DFT results

compound & space group & system & theory & remark & result \\
\hline
SnZr3STe7 & P3m1 & - & DFT-r2SCAN & doubtful: it includes the strain energy of another functional's geometry & formation energy per atom -0.92 eV/atom \\
Pd$_{4}$AuGaP & P4/mmm & - & DFT-PBEsol & - & V/N 14.9 Å3/atom \\
ordered In$_{0.5}$Al$_{0.5}$P$_{0.5}$As$_{0.5}$ & P$\bar{4}$m2 & - & PET-OMAD-S (machine-learned potential) & - & V/N 24.0 Å3/atom \\
AuHg$_{2}$BSe$_{2}$S$_{2}$ & Pmn2$_{1}$ & - & r2SCANh & - & V/N 22.5 Å3/atom \\
InAl3AsSb3 & R3m & - & DFT (LDA) & - & V/N 28.0 Å3/atom \\
HfIrRhSn & I$\bar{4}$m2 & - & PET-OMAD-S (machine-learned potential) & - & incompressibility 200 GPa \\
CaLiScIn & F-43m & - & PET-OMAD-S (machine-learned potential) & - & formation energy per atom -0.25 eV/atom \\
Ag$_{2}$CdSnS$_{2}$Se$_{2}$ & Fmm2 & - & PET-OMat-S (machine-learned potential) & without LO-TO splitting & highest-frequency Γ mode without LO–TO splitting 291 1/cm \\
ordered Mg$_{0.6}$Cd$_{0.4}$O & I4/mmm & - & DFT (LDA) & - & theoretical direct band gap 1.530 eV \\
La$_{2}$PdSi$_{3}$ & Pmm2 & (001) in-plane biaxial strain of +2% & DFT-PBEsol & without LO-TO splitting & highest-frequency Γ mode without LO–TO splitting 403 1/cm \\
YSc$_{2}$AlN$_{4}$ & Cmmm & under biaxial strain of +3.6% in the (010) plane, other dimensions fixed & LDA (VWN) & - & theoretical band gap 0.26 eV \\
ordered In$_{0.75}$Al$_{0.25}$Sb$_{0.75}$As$_{0.25}$ & Cm & - & DFT-r2SCAN & - & shortest As–neighbor distance in the first coordination shell 2.487 Å; longest As bond length in the first coordination shell 2.686 Å \\
Be$_{2}$CdSe$_{3}$ & Cc & - & OFR2 & - & V/N 20.2 Å3/atom \\
Ge$_{2}$Zn$_{3}$O$_{5}$ & Cm & - & GW (G₀W₀@HSE06) & - & theoretical band gap 3.91 eV \\
TaNiCo$_{4}$ & F$\bar{4}$3m & - & RPA@PBEsol & doubtful: it includes the strain energy of another functional's geometry & formation energy per atom -0.04 eV/atom \\
LaK$_2$RbBr$_6$ & R3, #146 & - & WC & - & formation energy per atom -2.10 eV/atom \\
CdY$_{3}$C & Pm$\bar{3}$m & - & AM05 & doubtful: the average over energy may be far from the value at the Fermi level itself, and can even change the other way & density of electronic states g(E) within roughly 0.2 eV on either side of the Fermi level 1.385 states/eV per atom \\
YInS$_{2}$ & R$\bar{3}$m & - & DFT-r2SCAN & - & C13 28.06 GPa; C33 86.64 GPa; C44 21.70 GPa; isotropic Poisson ratio (VRH) 0.268; longitudinal wave velocity of the polycrystalline aggregate 4.347 km/s; transverse elastic wave velocity in the polycrystal 2.449 km/s \\
Ta2WAl3 & R-3m & - & DFT-HSE06 & - & density of electronic states g(E) within roughly 0.2 eV on either side of the Fermi level 0.474 states/eV per atom \\
ordered Cs$_{0.25}$Na$_{0.25}$K$_{0.5}$I & P2/m & - & DFT-HSE06 & - & average of the 6 shortest interatomic distances from the Na site 3.482 Å \\
Zr$_{5}$VN$_{6}$ & P$\bar{3}$m1 & - & DFT-r2SCAN & not the ground state; doubtful & density of electronic states g(E) within roughly 0.4 eV on either side of the Fermi level 0.459 states/eV per atom \\
SnPb5Se6 & P-31m & - & PET-OMat-S (machine-learned potential) & - & V/N 30.1 Å3/atom \\
InAl$_{2}$As$_{2}$Bi & P3m1 & - & DFT-HSE06 & - & theoretical band gap 0.23 eV \\
CsKLi2Sn2S4 & Cm & - & r2SCAN+D3(BJ)-ATM & - & hole effective mass (harmonic mean over directions) 1.442 m_e \\
FeRhF$_{6}$ & R$\bar{3}$ & - & r2SCAN-L & - & maximum atom-resolved spin moment 4.050 Bohr magnetons \\
Ca$_{2}$LaNbO$_{6}$ & C2/m & - & DFT-PBEsol & - & average electron effective mass 0.88 m_e \\
Ga$_{2}$Al$_{2}$PBi$_{3}$ & R3m & fixed Ga$_{2}$Al$_{2}$PSb$_{3}$ cell & DFT-HSE06 & - & density of electronic states g(E) within roughly 0.2 eV on either side of the Fermi level 0.044 states/eV per atom \\
ordered AlP$_{0.25}$As$_{0.25}$Sb$_{0.5}$ & Cm & - & DFT (LDA) & - & hole effective mass (harmonic mean over directions) 0.221 m_e \\
Hf$_{2}$ZrNbN$_{4}$ & P3m1 & - & AM05 & - & density of electronic states g(E) within roughly 0.2 eV on either side of the Fermi level 0.351 states/eV per atom \\
ordered In$_{0.75}$Ga$_{0.25}$As$_{0.25}$P$_{0.25}$Sb$_{0.5}$ & Cm & - & DFT (LDA) & - & V/N 28.3 Å3/atom \\
TaMoN & P4/nmm & - & DFT-PBEsol & - & formation energy per atom -0.89 eV/atom \\
BaRuAs & P4/nmm & - & DFT-r2SCAN & - & V/N 29.2 Å3/atom \\